Compound & Space group & Case & Theory & Remark & Result \\
\hline
gas-phase dissociative ionization e⁻ + InCpMe2 → InCpMe + CH3⁺ + 2 e⁻ & - & - & PBE0-D3(BJ)//ωB97X-D3(BJ) & not checked against measurements & reaction threshold energy from thermochemistry at 0 K 12.42 eV \\
clean tungsten (110) surface & - & reaction HfCp(NMe2)3 → C11H22HfN3* + H* (by C-H scission; HfCp(NMe2)3 = (cyclopentadienyl)tris(dimethylamido)hafnium) at a full inhibitor layer of butanal (bound by butanal → C4H7O* + ½ H2; 4.0 per nm²), less one molecule per cell,, 1.48 nm² cell, gas at 10 Pa & transition-state theory on rev-vdW-DF2//r2SCAN+rVV10 & not checked against measurements; other bonds change too; with estimated vibrations & log10 of the rate constant of the reverse reaction in s⁻¹ at 250 °C -1.0 \\
reaction [NiCl2]2(g) + 7/5 Si2H6(g) → Ni2Si(s) + 2/5 SiHCl3(g) + 7/5 SiCl2(g) + 4 H2(g) & - & - & rev-vdW-DF2 & this method missed its lab check, putting depositions too far uphill & electronic reaction energy ΔE$_r$ -5.00 eV; ΔG$_{rxn}$ (200 °C, each gas at 1 bar) -6.72 eV; ΔG$_{rxn}$ (300 °C, each gas at 1 bar) -7.04 eV; ΔG$_{rxn}$ (400 °C, each gas at 1 bar) -7.36 eV \\
reaction Al(EtCp)I* → AlI* + (EtCp)* on Al/Ir-terminated IrAl(110) & - & - & optB88-vdW//rev-vdW-DF2 & this method puts whole depositions too far uphill & reaction energy relative to isolated adsorbed species, without coadsorbate interactions 0.03 eV \\
gaseous WHCl5⁺ & - & doublet, rearranged, cation of: pentachlorohydridotungsten & ωB97X-D3(BJ) & - & ZPVE 0.403 eV; smallest harmonic wavenumber 53 1/cm; harmonic wavenumber of the highest-frequency mode 2938 1/cm \\
clean Ge-terminated Si(001)-(2×1) & - & reaction Ga (second layer) + Ge (top layer) → Ga (top layer) + Ge (second layer) (direct exchange between the top two layers; the two bonded atoms swap places directly, with no adatom or vacancy to help), 2.36 nm² cell & transition-state theory on RPBE//r2SCAN+rVV10 & not checked against measurements & decadic logarithm of the kinetic constant in 1/s for an intermediate crossing the barrier at 400 °C 8.4; decadic logarithm of the kinetic constant in 1/s for an intermediate crossing the barrier at 600 °C 9.6; decadic logarithm of the kinetic constant in 1/s for an intermediate crossing the barrier at 800 °C 10.3; decadic logarithm of the kinetic constant in 1/s for an intermediate crossing the barrier at 1000 °C 10.8 \\
the (20-25) twin boundary in WC-type TaN & - & - & DFT (r2SCAN) & not checked against measurements & Griffith work of fracture to the crystal's plain, relaxed surfaces 4.97 J m⁻²; work of cohesion of the perfect crystal across the grain-boundary planes 7.18 J m⁻² \\
reaction cyclo[CH2CH2CH2CH2CH2]* → cyclo[CH2CH2CH2CH2CH]* + H* on Si-terminated hexagonal MoSi2(10-11) & - & - & harmonic transition-state theory on RPBE//rev-vdW-DF2 & the barrier may be too low, as DFT didn't follow the whole path & base-10 logarithm of the per-site reverse rate constant in s⁻¹ at 300 °C and unit coverages -2.3; log10 of the probability of reaction per surface impingement from the gas at 300 °C -20.9 \\
bare, unpassivated NiSi(010) (space group No. 62, Pnma setting, b shortest) & - & C atom (bonded to O and Mo, and to Ni of the surface) of intact adsorbed Mo(CO)6, coverage 0.89 per nm² & r2SCAN ΔSCF on r2SCAN+rVV10 geometries & its lab check passed, but had no case like this; the thin slab distorts; the surface is metastable, as it has a lower form; at best metastable, as a reacted form is lower; a bond of the surface opens & C 1s binding energy (referenced to the Fermi level, calibrated to one measured line) 285.30 eV \\
gas-phase reaction ZrCp(OtBu)3 → ZrCp(OH)(OtBu)2 + Me2C=CH2 & - & - & PBE0-D3(BJ) & not checked against measurements & ΔH(298 K) of reaction 81.0 kJ/mol; reaction entropy at a temperature of 298 K and a pressure of 1 bar 189 J/(mol K) \\
pre-reaction complex of the gas-phase ligand exchange RhCl(CO)$_2$ + SiH$_2$I$_2$ → RhI(CO)$_2$ + SiH$_2$ClI & - & singlet & PBE0-D3(BJ)//ωB97X-D3(BJ) & not checked against measurements & ΔH(298 K) relative to separated reactants -92.7 kJ/mol \\
SnGaCa & P6$_3$/mmc, hexagonal & r2SCAN structure & DFT (PBEsol) & - & G/A (ballistic) across (0001) 0.104 ×10¹⁵ S/m²; G/A (ballistic) across (10$\bar{1}$0) 0.102 ×10¹⁵ S/m²; G/A (ballistic) across (11$\bar{2}$0) 0.0995 ×10¹⁵ S/m²; G/A (ballistic) across (10$\bar{1}$1) 0.103 ×10¹⁵ S/m² \\
isolated Ta⁰–Os⁰ atom pair & - & lowest electronic state found, head-on collision, by centre-of-mass energy & scalar-relativistic ωB97M-V & not checked against measurements; lacks spin-orbit coupling, which matters here & minimum approach distance at an energy of 1 eV 1.696 angstrom; minimum approach distance at an energy of 3 eV 1.653 angstrom; minimum approach distance at an energy of 10 eV 1.550 angstrom; minimum approach distance at an energy of 30 eV 1.400 angstrom; minimum approach distance at an energy of 100 eV 1.189 angstrom \\
perovskite-phase SrTiO$_3$ & - & (111) film at -2% biaxial strain, space group P-1 & r2SCAN+rVV10 & not checked against measurements & fraction of O character at the top of the valence band 0.97; proportion of the conduction band edge derived from titanium states 0.93 \\
indium gallium zinc oxide & R3m, rhombohedral & Co substituting for Zn & hybrid DFT (HSE06) & less sure for a partly filled d or f shell; a charge may not be stable; the host's gap may be too narrow; this method missed its lab check & (1+/2+) charge transition level above the VBM 0.14 eV; (1+/2+) charge transition level below the CBM 2.89 eV \\
hexagonal gallium nitride & - & Li substituting for Ga, charge 0, spin 1, about Cs symmetry, nucleus: Li with 4 N at 1.91 to 2.33 Å, part of the defect, 2.25 Å from the atom with the most spin & hybrid DFT (HSE06) & - & ⁷Li principal hyperfine coupling constant of smallest magnitude -4.57 MHz; A(⁷Li) principal value (middle in magnitude) -5.67 MHz; largest-magnitude principal value of the ⁷Li hyperfine tensor -9.58 MHz \\
substitutional H on an O site in amorphous indium zinc oxide (In/Zn = 1/2) & - & - & DD-PBE0 & a learned potential made the glass; not checked against measurements; leaves out levels buried in the valence band; some of its traps are shallow in r2SCAN, and may ionise in a larger cell & scatter (standard deviation) over sites of the occupied Kohn-Sham defect level, q = -1 0.40 eV \\
OH-covered monoclinic HfO$_2$($\bar{1}$11) (2.3 terminal OH nm⁻², 2.3 bridging OH nm⁻²) & - & band of the S-C stretch of CH2 bonded to C and S (mixed with the rock of CH3 bonded to C; skeletal bend at Hf bonded to six O and S; one mode per cell) at the reacting site after the step OH* + EtSH → SEt* + H2O, 1.3 nm² cell & r2SCAN+rVV10 & the product may have lower forms & mean length of the bonds involved in the stretch 1.828 angstrom; k$_∥$ (Cartesian, interatomic, along the bond) 11.3 eV/Å²; weight of the assigned motion in the band 58 % \\
polar orthorhombic Hf$_{0.5}$Zr$_{0.5}$O$_2$ with Ce substituting for 25% of the cations & - & stress-free, one quasi-random Hf12Zr12Ce8O64 cell & r2SCAN+rVV10 & - & density 7.868 g/cc; effective polar phonon wavenumber 267 1/cm \\
cleavage of hydrogen from surface-bound RuH(PF$_3$)$_4$, with Ru(PF$_3$)$_4$ and H both staying adsorbed, on RuAl(100) terminated by aluminum & - & - & r2SCAN+rVV10//rev-vdW-DF2 & this method puts whole depositions too far uphill & reaction energy relative to isolated adsorbed species, without coadsorbate interactions -0.23 eV \\
titanium nitride & Fm$\bar{3}$m, cubic & A step (close-packed, with a square microfacet) on the N-ended (111) surface, unreconstructed, one layer high, from the vicinal (223) surface with terraces 12.0 Å wide, lowest-energy edge termination in PBEsol at midway chemical potentials, whose least coordinated atom is N with 3 neighbours, with 0.33 fewer N atoms per period than the crystal and its terraces would have & DFT (PBEsol) & such dipoles came out smaller than the few measured ones & step-edge dipole p$_{step}$ per unit cell along the step (positive if the work function drops) 0.999 D \\
Si-H bond cleavage in SiH(SiH$_3$)$_2$-H (Si cluster model) by aqueous HF & - & 3 further explicit waters, etchant at 1 mol/L, associative path & PBE0-D3(BJ)/SMD//B3LYP-D4 & this method missed its lab check & Gibbs energy of activation at 25 °C taken as the largest increase from the reactants or any preceding minimum 84.2 kJ/mol; base-10 logarithm of the per-bond Eyring rate in s⁻¹ at 25 °C and an etchant concentration of 1 mol L⁻¹ -2.0 \\
Ge-Ge bond cleavage by F⁻ in the germanium cluster model Ge(GeH$_3$)F$_2$-GeH$_3$ in water & - & 3 further explicit waters, etchant at 1 mol/L, associative path & r2SCAN-D4/SMD//B3LYP-D4 & this method missed its lab check; the change with temperature is unreliable; B3LYP-D4 and ωB97M-V disagree, so the saddle may be misplaced; ωB97M-V's barriers for Ge and SiGe are far above those from measured etch rates & base-10 logarithm of the per-bond Eyring rate in s⁻¹ at 80 °C and an etchant concentration of 1 mol L⁻¹ -6.1 \\
Si(001)-(2×1):Cl & - & reaction GeH4(g) + Cl* → GeH3* + HCl(g) (exchange with a surface group; the two bonds swap partners) at a surface Si atom, 2.36 nm² cell & RPBE//r2SCAN+rVV10 & not checked against measurements & barrier height referenced to the adsorbed state 2.49 eV; apparent activation energy (TS relative to the separated reactants) 2.57 eV; E$_a$,rev (from adsorbed products) 1.07 eV \\
antipolar orthorhombic (Pbca) ZrO$_2$ doped with 3.12 cat.% Sr, charge-compensated by oxygen vacancies on 1.56% of the O sites & - & clamped to the polar phase's (001) plane at +2% biaxial strain, in its own lowest orientation, one quasi-random Zr31SrO63 cell & r2SCAN+rVV10 & not checked against measurements & energy difference from the polar Pca2_1 film, E − E$_{film}$(Pca2_1) -24.9 meV per formula unit \\
anatase TiO$_2$:Al (2 Al replacing Ti, 1 O vacancy, 8-formula-unit cell) & - & lowest arrangement found, (001) film at 0% biaxial strain, space group P-1, the ideal anatase cell's axes a ≤ b & DFT (LDA) & the same calculation in r2SCAN+rVV10 missed its lab check; the anatase cell is partly reconstructed; its symmetry isn't settled; r2SCAN+rVV10 missed a lab check of how strain shifts anatase's soft mode & a-axis soft-mode frequency 17 1/cm; soft-mode wavenumber along b 127 1/cm; soft phonon frequency for polarization along c 91 1/cm; fraction of the a-axis ionic permittivity due to the soft mode 0.11; ratio of the soft-mode dielectric strength to the ionic permittivity along b 0.12; soft-mode share of the c-axis lattice permittivity 0.12 \\
Si/Ti-terminated (0001) face of Ti$_5$Si$_3$ with one boron atom substituted at a top-layer silicon site & - & - & BEEF-vdW on rescaled rev-vdW-DF2 geometries & the same calculation in rev-vdW-DF2 missed its lab check on pure metals & ΔE$_{sub}$ (B from BH$_3$(g) − 3/2 H$_2$(g), Si to Si(s)) 0.32 eV; E$_{seg}$ (vs. equivalent site 5.1 Å deep, negative when this site is preferred) 0.00 eV \\
Si–N bond cleavage in Si(CH$_3$)$_2$(NH$_2$)-NHSiH$_3$ (a cluster model of SiCN) by HF in aqueous solution & - & 3 further explicit waters, etchant at 1 mol/L, associative path & ωB97M-V/C-PCM//B3LYP-D4 & this method missed its lab check & ΔG(separated reactants → reactant complex) at 25 °C 0.8 kJ/mol; G(TS1) − G(separated reactants) for Si–F formation at 25 °C 26.5 kJ/mol; relative Gibbs energy of intermediate 1 (adduct, 25 °C, separated reactants = 0) -18.9 kJ/mol; ΔG(IM2) relative to isolated reactants (adduct, T = 25 °C) 44.7 kJ/mol; free energy of the third transition state (Si-N bond breaking with hydrogen transfer) with respect to the isolated reactants at 25 °C 37.6 kJ/mol; Gibbs energy ΔG of the post-reactive complex relative to the reactants at infinite separation (25 °C) -53.2 kJ/mol \\
β-silicon nitride & - & O substituting for N paired with C substituting for Si, in its lowest form at each charge & DFT (r2SCAN) & not checked against measurements & Ω$_{rel}$ at q = 0 -5.5 Å^3 \\
yttrium- and titanium-doped HfO$_2$ in the nonpolar Pbcn o-phase (6.25% and 3.12% of cation sites, respectively) with a compensating oxygen deficiency of 1.56% of the O sites & - & stress-free, one quasi-random Hf29Y2TiO63 cell & r2SCAN+rVV10 & - & cell volume divided by the number of cation sites 36.57 Å^3 \\
Si-terminated C54-TiSi$_2$(111) with an adlayer of CH$_3$O & - & 1.36 nm² cell & r2SCAN+rVV10//rev-vdW-DF2 & not checked against measurements & Ē_f per adsorbate (θ = 0.7 nm⁻², zero of energy: CH$_4$(g), H$_2$O(g), H$_2$(g)) 0.17 eV \\
RuTiSi & Pnma, orthorhombic & r2SCAN structure, axes b < a < c & DFT (PBEsol) & - & G/A (ballistic) across (111) 0.149 ×10¹⁵ S/m² \\